Calculated properties

compound	system	functional	remark	A_iso(C-13) at the site of maximum spin density, q = -1 [MHz]
C at the Si site near the SiO2/polar 4H-SiC interfaces, model no. 3	amorphous SiO2 on 4H-SiC(0001) (Si face), interface no. 1, 1.7 Å from the interface into the SiO2, site with 4 O nearest neighbours	HSE06	one site in one model; this method missed its lab check	573.7